First-principles data

Ti3TaIn2 (space group P4/mmm), at 10 GPa; r2SCAN+SOC; volume per atom 17.2 Å^3/atom
TiTaCu$_{2}$ (space group P2/m, No. 10); HSE06; lowest optical phonon frequency at Γ (imaginary shown as negative) 47.65 cm-1
BaAuZn$_{3}$ (space group I4mm, No. 107); PBEsol (remark: without LO-TO splitting); highest optical phonon frequency at Γ 160 cm-1
TiTaNbRu$_{3}$ (space group P3m1, No. 156); r²SCAN; ΔH$_{f}$ -0.47 eV/atom